Computed values

hexagonal UPtAl [#189], (10-10) face, top layer U, then Pt
functional: r2SCAN
surface energy: 1.53 J/m²

tetragonal LaCu₂O₄ [#88], (211) face, top layer Cu, then O
functional: r2SCAN
work function: 4.53 eV

monoclinic ordered Sr₀.₇₅Ca₀.₂₅SnO₃ [#6], (010) face, top layer O, then O and 2 Sn, from the bulk band edges
functional: r2SCAN
ionization energy: 6.33 eV

trigonal CaCu₂S₂ [#164], Cl_S
functional: HSE06
transition level above valence band (+1/0): 2.40 eV
transition level below conduction band (+1/0): 0.02 eV

tetragonal TiAg₃Zn₁₂ [#123], neutral v_Zn, Zn-rich environment, lattice site 2h, frac. coords 0.5 0.5 0.25
functional: r2SCAN
formation energy: 0.13 eV

MgH4C4O6 [C2/c], (111) surface, ending in half a plane of H over O, from the bulk band edges
functional: r2SCAN
electron affinity: 2.81 eV

HfO2 [P21/c], Cu migration by the interstitial mechanism, monoclinic, charge +2, unpaired electrons: 1
functional: r2SCAN
migration barrier (in all three dimensions): 3.16 eV

wurtzite beryllium oxide [#186], Cuᵢ
functional: HSE06
remark: further charges may be stable
transition level above valence band (+3/+2): 0.03 eV
transition level below conduction band (+3/+2): 9.54 eV
transition level above valence band (+2/+1): 2.91 eV
transition level below conduction band (+2/+1): 6.67 eV
transition level above valence band (+1/0): 7.03 eV
transition level below conduction band (+1/0): 2.54 eV

HgP2 [Pna21], P vacancy, site 4a at 0.01 0.73 0.15
functional: r²SCAN with HSE06 band edges
remark: further charges may be stable
zero phonon line (electron capture at charge 0): 1.05 eV
relaxation energy (electron capture at charge 0): 0.21 eV
mean phonon energy (electron capture at charge 0): 22 meV
lower bound on the Huang Rhys factor (electron capture at charge 0): 9.2
classical barrier to nonradiative capture (electron capture at charge 0): 0.87 eV
emission peak if radiative (electron capture at charge 0): 0.85 eV

hexagonal boron nitride, Al_B-C_B
functional: HSE06
remark: some electrons of Al_B–C_B(-2) may be the host's own; the host may rearrange around Al_B–C_B(-2)
transition level above valence band (-1/-2): 5.46 eV
transition level below conduction band (-1/-2): 0.09 eV

tetragonal ordered CdTe₀.₅Se₀.₂₅S₀.₂₅ [#121], v_Cd, under the most favorable growth conditions for the defect
functional: r²SCAN+rVV10 with HSE06 band edges
remark: further charges may be stable
formation energy with Fermi level at valence band top (charge +3): 1.91 eV
formation energy with Fermi level at valence band top (charge +2): 1.50 eV
formation energy with Fermi level at valence band top (charge +1): 2.26 eV
formation energy with Fermi level at valence band top (charge 0): 1.74 eV
formation energy with Fermi level at valence band top (charge -1): 2.49 eV
formation energy with Fermi level at valence band top (charge -2): 3.12 eV

TiO(SO4) [C2/c], (021) surface, ending in half a plane of O over S, 2 O (out of O2S), half a plane of O, O, Ti (out of TiO) and TiO2, from the bulk band edges
functional: HSE06
electron affinity: 5.77 eV

LaAuO [P4/nmm], O vacancy
functional: HSE06
remark: The perfect crystal gains by a distortion that a defect or a carrier set off in another calculation, so it is probably unstable at 0 K, and these numbers are for the undistorted form
transition level above valence band (+2/+1): 0.34 eV
transition level below conduction band (+2/+1): 0.04 eV
transition level above valence band (+1/0): 0.38 eV
transition level below conduction band (+1/0): 0.00 eV

rutile tin dioxide, Y_Sn, under the most favorable growth conditions for the defect
functional: r²SCAN with HSE06 band edges
remark: further charges may be stable
formation energy with Fermi level in mid gap: 2.23 eV

orthorhombic Co₆Al₅Si [#65], (001) face, top layer a half layer of Al, then 3 Co
functional: r2SCAN
outer atoms move out from slab middle (Al): -0.11 Å

hexagonal Zr₅Sn₃Si [#193], (0001) face, top layer ZrSi (out of Zr₂Si), then Zr₃Sn₃
functional: r2SCAN
work function: 3.56 eV

InGaZnO4 [P2/m], Ga on Zn's site next to a vacancy of Zn, an ordered alloy
functional: r2SCAN
remark: the host may rearrange around Ga_Zn–v_Zn(+2); a lower state of Ga_Zn–v_Zn(+2) may be missing
metastable transition level above valence band (+2/+1): 0.07 eV

O1-NiO2 [P-3m1], O vacancy, in equilibrium with the phases into which the crystal would decompose
functional: r²SCAN+rVV10 with HSE06 band edges
formation energy with Fermi level at valence band top (charge 0): 2.04 eV
formation energy with Fermi level at valence band top (charge -1): 3.82 eV
formation energy with Fermi level at valence band top (charge -2): 6.40 eV

bixbyite In2O3 [Ia-3], C on O's site next to Sn on In's site
functional: HSE06
remark: C_O–Sn_In(+7) has rearranged away from the named sites; C_O–Sn_In(+7) may not be converged
metastable transition level above valence band (+7/+6): 0.79 eV
metastable transition level below conduction band (+7/+6): 1.81 eV

CuAlTe2 [I-42d], (102) surface, ending in CuAlTe2 over CuAlTe2, from the bulk band edges
functional: r²SCAN+rVV10
ionization energy: 4.97 eV

Rb2LuSi4O10F [P21/m], neutral Rb vacancy, site 2e at 0.08 0.25 0.08, Rb-rich
functional: r2SCAN
formation energy: 5.73 eV

tetragonal V₂Pd₃ [#139], (101) face, top layer Pd, then V
functional: r2SCAN
work function: 4.16 eV

monoclinic Y₂Al₃Si₂ [#12], (11-2) face, top layer Si, then Y₂Al₃
functional: r2SCAN
tensile surface stress averaged over directions: 0.8 N/m

hexagonal MgCo₆P₄ [#187]
functional: r2SCAN
formation energy: -0.54 eV per atom